HSE06 ΔSCF predicts that a Si atom (bonded to 3 C at 1.88 Å and 1 Si at 2.15 Å; bonded to the added Si; 6.8 Å into the 4H-SiC from the interface) at Si on C's site (charge 0; 6.8 Å into the 4H-SiC from the interface) in a stack of SiO2/4H-SiC(11-20) (remark: atoms' shifts narrowly missed their lab check; one small model of the interface; the frozen core made Si's shifts 12% too large in test molecules) has a Si 2p core-level shift relative to the same atom in the defect-free structure of -0.72 eV.
r2SCAN ΔSCF on HSE06 geometries gives a Si atom (bonded to 1 H at 1.50 Å, 2 Si at 2.34 to 2.35 Å and 1 Ge at 2.40 Å; bonded to the added H; 1.5 Å into the Si0.75Ge0.25 from the Si0.75Ge0.25/SiO2 interface at the channel's upper face) at a Si vacancy with added 3 H (charge -1; 3.2 Å into the Si0.75Ge0.25 from the Si0.75Ge0.25/SiO2 interface at the channel's upper face) in a stack of HfO2/SiO2 on Si0.75Ge0.25(001) pseudomorphically strained to Si (remark: atoms' shifts narrowly missed their lab check; one small model of the interface; the alloy is an ordered stand-in; the frozen core made Si's shifts 12% too large in test molecules) a Si 2p core-level shift relative to the same atom in the defect-free structure of -0.49 eV.